{"formula": "interfacial As dangling bond backed by three Ga, with Cl added, in HfO2/GaAs(110)", "case": "in GaAs, 1.1 Å from interface 2 (lower (110) face of GaAs, against HfO2)", "xc": "HSE", "remark": "one site in one model; the site was built around H, so may be tight; a lower structure may be missing; the passivant doesn't stay bonded at the defect; the defect moves or rebonds away from this site; its depth differs with its charge; not checked against measurements", "energy released on binding a free Cl atom, with the defect in charge state -1 both before and after [eV]": 2.64, "energy cost of removing the bound Cl as a free atom with the Fermi energy at the valence band edge Ev of GaAs [eV]": 2.52, "binding energy with respect to free atomic chlorine for a mid-gap Fermi level in GaAs (positive means favourable) [eV]": 2.82, "energy released on binding a free Cl atom with the Fermi level at the bottom of the GaAs conduction band [eV]": 3.44}
{"formula": "O vacancy with added Cl near the interface of orthorhombic Hf0.5Zr0.5O2(100) on amorphous Al2O3", "case": "0.7 Å from interface 1 on the amorphous Al2O3 side", "xc": "HISS", "remark": "one site in one model; a lower structure may be missing; not checked against measurements", "binding energy (positive if bound) relative to a free Cl atom (Fermi level at the VBM of orthorhombic Hf0.5Zr0.5O2) [eV]": -2.07, "binding energy (positive if bound) relative to a free Cl atom (Fermi level at mid-gap of orthorhombic Hf0.5Zr0.5O2) [eV]": 1.15}
{"formula": "regular Si-Si bond with an added Cl atom near the nitrided SiO2/Si(001) interface", "case": "1.2 angstroms inside the silicon from interface 1", "xc": "HISS", "remark": "one site in one model; the defect moves or rebonds away from this site; not checked against measurements", "energy released on binding a free Cl atom, with the defect in charge state 0 both before and after [eV]": 1.21}
{"formula": "oxygen-vacancy–chlorine complex near the interface of an amorphous ZrO2 film on amorphous Al2O3", "case": "0.1 Å from interface 1 on the amorphous Al2O3 side", "xc": "r²SCAN", "remark": "one site in one model; not checked against measurements", "energy released on binding a free Cl atom, with the defect in charge state +1 both before and after [eV]": 4.43, "energy released on binding a free Cl atom, with the defect in charge state 0 both before and after [eV]": 3.35, "energy released on binding a free Cl atom, with the Fermi level at the conduction-band minimum of amorphous ZrO2 [eV]": 3.35}
{"formula": "oxygen-vacancy–chlorine complex near the interface of an amorphous SiO2 film on amorphous InGaZnO4", "case": "5.6 Å from interface 1 on the amorphous SiO2 side", "xc": "r²SCAN", "remark": "one site in one model; a lower state of another sort isn't counted; not checked against measurements", "chlorine binding energy (positive when bound, relative to the free atom) for EF at the top of the valence band of amorphous InGaZnO4 [eV]": 2.42, "chlorine binding energy (positive when bound, relative to the free atom) for a midgap Fermi level in amorphous InGaZnO4 [eV]": 3.18, "energy released on binding a free Cl atom, with the Fermi level at the conduction-band minimum of amorphous InGaZnO4 [eV]": 3.93}
{"formula": "Cl-containing O vacancy near the interface of Al2O3 on an As-terminated In0.5Ga0.5As(001) surface", "case": "depth 1.0 Å into a-Al2O3 above interface 1, the upper In0.5Ga0.5As(001) face with As termination", "xc": "HISS", "remark": "one site in one model; includes a wider rearrangement of the stack; the defect moves or rebonds away from this site; not checked against measurements", "energy released on binding a free Cl atom with the Fermi level at the bottom of the In0.5Ga0.5As conduction band [eV]": 2.00}
{"formula": "O vacancy plus Cl close to the interface between SiO2 and a polar face of GaN", "case": "interface 1, GaN (0001) (Ga face)/amorphous SiO2, d = 0.7 Å into the SiO2", "xc": "HISS", "remark": "one site in one model; not checked against measurements", "energy released on binding a free Cl atom, with the defect in charge state +1 both before and after [eV]": 4.61, "energy released on binding a free Cl atom, with the defect in charge state 0 both before and after [eV]": 3.05, "energy cost of removing the bound Cl as a free atom with the Fermi energy at the valence band edge Ev of GaN [eV]": 2.10, "binding energy with respect to free atomic chlorine for a mid-gap Fermi level in GaN (positive means favourable) [eV]": 4.13}
{"formula": "an O vacancy with added Cl near the interface of amorphous HfO2 on monolayer WSe2", "case": "2.0 Å into the amorphous HfO2 from interface 1", "xc": "HSE06+D3(BJ)", "remark": "one site in one model; not checked against measurements", "energy released on binding a free Cl atom, with the defect in charge state +1 both before and after [eV]": 5.80}